Simulation summary

With HSE06, we obtain for MgSn₂Se₃ (space group C2/m, #12) (C2/m ordering) a crystal density of 5.482 g cm⁻³, a mean nearest-neighbor separation of 2.831 angstrom, a length of lattice vector a of 7.191 angstrom, a unit cell dimension b of 12.37 angstrom, a lattice parameter c of 7.199 angstrom and a cell angle beta (conventional cell) of 109.4 degrees. With r2SCAN, we obtain for V₃Mn₄Ge (space group R3̄m, #166) (remark: doubtful) a crystal density of 6.791 g cm⁻³, a mean nearest-neighbor separation of 2.577 angstrom, a length of lattice vector a of 4.246 angstrom, a lattice parameter c of 20.92 angstrom and a mean distance between the germanium site and the 14 closest atoms of 2.775 angstrom. Calculations on Li₂SOH₂ (space group Pm, #6) with HSE06 yield a crystal density of 1.498 g cm⁻³ and a mean nearest-neighbor separation of 1.451 angstrom. With r2SCAN, we obtain for W₃TiC₂Ge₂ (space group P3m1, #156) a crystal density of 12.03 g cm⁻³, a mean nearest-neighbor separation of 2.265 angstrom, a length of lattice vector a of 3.163 angstrom, a lattice parameter c of 12.25 angstrom and a mean distance between the tungsten site and the 3 closest atoms of 2.135 angstrom.